Simulation summary

crystal	space group	system	theory	result
InAl2As2Sb	Imm2	+0.8% [010] uniaxial strain	DFT-PBEsol	maximum first-shell bond length around arsenic 2.646 Å; mean transverse strain ε_trans -0.227 %
ZrAs2	Pnma	(100) in-plane biaxial strain of +3%	DFT-PBE	maximum first-shell bond length around arsenic 3.100 Å; relative change in the (100) interplanar spacing -2.049 %
In2Ga3P3As2	Cm	(100) in-plane biaxial strain of -1.5%	DFT-PBE	maximum first-shell bond length around arsenic 2.661 Å; relative change in the (100) interplanar spacing 0.938 %
AlIn5As6	Cm	-2% [010] uniaxial strain	DFT-PBEsol	maximum first-shell bond length around arsenic 2.641 Å; mean transverse strain ε_trans 0.586 %